Calculated properties

Ca3Ag3Al8 [Immm] was studied in r2SCAN, where its electrons per atom (filled shells, Ag 4d) equals 9.8, its band centre from the Fermi level (filled shells, Ag 4d) equals -5.54 eV, its electrons per atom (filled shells, Al 3p) equals 2.6 and its band centre from the Fermi level (filled shells, Al 3p) equals -2.81 eV.

Within r2SCAN, Sr2IrPd3Ga4 [P-4m2] is found to have an electrons per atom (filled shells, Ga 4p) of 2.2 and a band centre from the Fermi level (filled shells, Ga 4p) of -2.93 eV.